Simulation summary

1. Al,Y-codoped polar orthorhombic (Pca2_1) Hf0.5Zr0.5O2 with Al on 3.12% and Y on 3.12% of the cation sites and compensating vacancies on 1.56% of the O sites, stress-free, one quasi-random Hf15Zr15AlYO63 cell, uniform polarization reversal through the tetragonal structure: HSE06 on r2SCAN+rVV10 geometries (remark: not checked against measurements) switching barrier 40.0 meV per formula unit
2. polar Pca2₁ phase of ZrO2 with 3.12 cat.% Ca and 3.12 cat.% Mo, stress-free, one quasi-random Zr30CaMoO64 cell, uniform polarization reversal with the polar and spacer layers swapping roles: HSE06 on r2SCAN+rVV10 geometries (remark: not checked against measurements) switching barrier 26.2 meV per formula unit
3. polar orthorhombic (Pca21) HfO2, (111) film at -1% biaxial strain, uniform polarization reversal through the tetragonal structure: HSE06 on r2SCAN+rVV10 geometries (remark: not checked against measurements) switching barrier 74.6 meV per formula unit
4. polar Pca2₁ phase of HfO2 with 12.5 cat.% Y and 12.5 cat.% Nb, stress-free, one quasi-random Hf24Y4Nb4O64 cell, uniform polarization reversal through the tetragonal structure: r2SCAN+rVV10 (remark: not checked against measurements) switching barrier 50.0 meV per formula unit, energy of the reversed state relative to the start, with the dopants left in place -3.2 meV per formula unit, spontaneous polarization (half the charge switched along c) 53.6 μC/cm²